{"formula": "ordered Ge1.5Si1.5N4", "sg": "Pm, No. 6", "case": "substitutional gallium impurity at the germanium site (site 2 of 3), on 1 of 6 sublattice sites", "xc": "PBEsol", "remark": "doubtful: the moment doesn't fit the electron count, so bands are partly filled on this k-mesh", "net μ_spin per cell [Bohr magnetons]": 0.704, "max. atomic spin moment m_s [Bohr magnetons]": 0.169}
{"formula": "ordered ZnS0.5Se0.5", "sg": "R3m, No. 160", "case": "neutral zinc monovacancy (next to 3 S and 1 Se), 28-atom supercell", "xc": "PBE+D3", "net μ_spin per cell [Bohr magnetons]": 0.038, "max. atomic spin moment m_s [Bohr magnetons]": 0.009}